We ran PBEsol on a neutral N interstitial in Ti2Pt (I4/mmm) (27-atom cell, from the pure elements) (remark: doubtful) and found that its formation energy is -2.1 eV.

When Co(Cu) in CuBC4N4 (P-43m, #215) (1 in 4) is calculated with PBEsol, the net spin moment of the cell is 2 μB and the largest spin moment on one atom is 1.715 μB.

When Cu(Si)⁰ (site 3 of 3) in Cu4Ca2Si3P (P4mm, #99) (40-atom cell, from the pure elements) is calculated with r2SCAN+D4, the formation energy is 1.0 eV.

When a (110) slab of AlCuNi (I4mm, #107) (4.1 Å film) is calculated with PBEsol, the work function is 4.7 eV.

When a (11-20) slab of InAg3Au (R3m, #160) (5.9 Å film) is calculated with HSE06, the density of states within about 0.2 eV of the Fermi level is 0.288 states/eV per atom.

When a two-dimensional crystal of WSSe (Pnnm, #58) (3 layers) is calculated with mTASK, the hole mass (harmonic mean over directions) is 0.809 m_e.

We ran r²SCAN on Zn(In) in Ga2In4As5Sb (P2, #3) (1 in 8) and found that its lattice constant a is 5.950 Å, its lattice constant b is 5.954 Å, its lattice constant c is 9.590 Å, its mean distance from the doped site to its 4 nearest neighbours is 2.510 Å and its change in volume per atom is -2.255 %.

When the (001) surface of LiUN2 (I41/amd) (8.3 Å film) is calculated with r²SCAN, the electron affinity is 1.9 eV.

When a two-dimensional crystal of ZnYPS (R-3m, #166) (2 layers) is calculated with LDA, the electron effective mass is 0.11 electron masses.

When a (010)-oriented film of MgCaO2 (about 9 Å thick, with Cu for the outermost Mg) is calculated with r²SCAN, the magnetic moment is 0.1 μB per atom.

When Ag5MgCa (I-4m2, #119) is calculated with rVV10, the density of states within about 0.4 eV of the Fermi level is 0.372 states/eV per atom.

When V(Al)⁰ (site 3 of 6) in Al6AgNiTi4 (Imm2, #44) (24-atom cell, from the pure elements) is calculated with LDA (remark: doubtful: it includes the strain energy of another functional's geometry), the formation energy is 2.5 eV.

We ran PBEsol on P(O) (next to 1 Ca, 1 O and 2 Zr) in Zr2CaTeO8 (Cmmm, #65) (6.25% P) and found that its net spin moment of the cell is 1 μB and its largest spin moment on one atom is 0.533 μB.

We ran r2SCAN+rVV10 on Te(Cl) (site 4 of 4) in CuLi3Cl4 (R3m, #160) (1 in 16) and found that its substitution energy is 3.6 eV.

We ran HSE06 on the (110) surface of VPd2Ag (P4/mmm) (3.9 Å film) and found that its magnetic moment is 0.7 μB per atom.

When the (100) surface of Sc2MnRh3 (Cmmm) (8.7 Å film) is calculated with HSEsol (remark: doubtful: it includes the strain energy of another functional's geometry), the surface energy is 2.1 J/m².